At the HSE06 on r2SCAN geometries level, an O atom (bonded to 1 In and 2 Ga; 2.90 Å from the defect) at an O vacancy holding one H (charge +1; as H on metal; the missing O was bonded to 2 In and 1 Ga; nearest metals Ga at 1.8 Å, In at 2.3 Å, In at 2.4 Å, Ga at 3.3 Å and In at 3.4 Å) in low-density a-InGaZnO4 (ρ = 5.24 g/cm³) (remark: such values missed their lab check; a learned potential made the glass) shows a ¹⁷O NMR quadrupolar coupling parameter C_Q of 4.67 MHz.